First-principles data

| Formula | Symmetry | System | Theory | Remark | Work function [eV] |
|---|---|---|---|---|---|
| (101)-oriented SnAlMg₄ surface | #123 | 11.6 Å thick film | r²SCAN | - | 3.70 |
| (010)-oriented CoAgF₄ surface | #65 | 14.5 Å thick film | vdW-DF2 | not the ground state; doubtful | 7.56 |